Computed values

| Compound | Space group | Theory | ε_1 at 633 nm | Imaginary relative permittivity (2nk) at 633 nm |
|---|---|---|---|---|
| Nb5Si2As | I4/mcm | r2SCAN meta-GGA | -0.49 | 18 |
| HfZr2N | Immm | r2SCAN meta-GGA | -0.59 | 21 |
| In2Pd6Ca3 | Im-3m | r2SCAN meta-GGA | -5.2 | 17 |
| Ru5Mo | Cm | r2SCAN meta-GGA | 3.2 | 49 |
| YAgAs2 | I4/mmm | r2SCAN meta-GGA | 5.2 | 13 |
| NiCr3 | Pm-3n | r2SCAN meta-GGA | 10 | 29 |
| Zr2Ag3Au2 | Cmmm | r2SCAN meta-GGA | -8.9 | 17 |
| MnCrYSi2 | I-4m2 | r2SCAN meta-GGA | 9.5 | 21 |
| ZrY3Sb5 | P63/mcm | r2SCAN+rVV10 | 4.5 | 25 |
| Ga4AuRh5 | P4/mmm | r2SCAN meta-GGA | 1.7 | 18 |
| Ga6AuY | P4/mmm | r2SCAN meta-GGA | -4.8 | 27 |
| Ti2PdAs2 | P63/mmc | r2SCAN meta-GGA | 3.4 | 18 |